* SrSi<sub>7</sub>N<sub>10</sub> (No. 7): DFT-r2SCAN bulk over shear modulus 1.59, longitudinal sound speed 9.56 km/s, transverse sound speed 5.59 km/s, mean sound speed 6.20 km/s, Debye temperature 811 K, minimum lattice thermal conductivity 2.2 W/(m K)
* MgTa<sub>2</sub>O<sub>6</sub> (No. 60): DFT-r2SCAN mean electron effective mass 2.50 m_e